Co9Fe9Mn2 (P4/mmm) by r²SCAN => misfit strain for the best simple symmetry-preserving match to MgAl2O4(001) 0.7 %